DFT results

| formula | space group | case | functional | remark | result |
|---|---|---|---|---|---|
| cubic diamond (carbon) | - | Hg$_{C}$, charge -1, spin 1/2, about C3v symmetry, nucleus: C with 4 C at 1.49 to 1.57 Å, 1.49 Å from the atom with the most spin, mean of 3 alike | HSE | - | ¹³C isotropic hyperfine parameter a$_{iso}$ -19.8 MHz; dipolar ¹³C hyperfine coupling constant T (A∥ = a$_{iso}$ + 2T) -0.78 MHz; Voronoi spin population of the atom -0.003 electrons; l = 0 projected spin population in the atom's PAW sphere -0.003 electrons; local p-channel spin population (PAW-sphere projection) -0.011 electrons |
| 4H-SiC | P63mc | interstitial Ru, 4H polytype, charge +1, spin 1/2, about Cs symmetry, nucleus: C with 4 Si at 1.86 to 1.98 Å and 1 Ru at 2.35 Å, 2.35 Å from the atom with the most spin | HSE | rough, as it's sensitive to the k-mesh | ¹³C isotropic hyperfine parameter a$_{iso}$ 34.1 MHz; dipolar ¹³C hyperfine coupling constant T (A∥ = a$_{iso}$ + 2T) 5.63 MHz |